[DFT-HSE06] MnLi₃NaH₆ (space group #166): sizes of the largest moments within atomic spheres (Mn) = 0.76 μB
[DFT-HSE06] Ti₃Ac₄LiO₁₂ (space group #2): sizes of the largest moments within atomic spheres (Ti) = 0.64 μB
[DFT-HSE06] PtCa₂N₂ (space group #139): sizes of the largest moments within atomic spheres (Pt) = 0.59 μB, sizes of the largest moments within atomic spheres (N) = 0.41 μB
[DFT-HSE06] CuLuB₅O₁₀ (space group #72): sizes of the largest moments within atomic spheres (Cu) = 0.78 μB
[DFT-HSE06] PaNi₂TeO₈ (space group #65): sizes of the largest moments within atomic spheres (Ni) = 1.55 μB
[DFT-HSE06] hexagonal perovskite Ir₂NiBa₃O₉: sizes of the largest moments within atomic spheres (Ni) = 1.76 μB, sizes of the largest moments within atomic spheres (Ir) = 0.89 μB, sizes of the largest moments within atomic spheres (O) = 0.23 μB
[DFT-HSE06] KWO(P2O7) (space group P21/c): sizes of the largest moments within atomic spheres (W) = 0.34 μB
[DFT-HSE06] RbNa2UBr6 (space group R3): sizes of the largest moments within atomic spheres (U) = 2.79 μB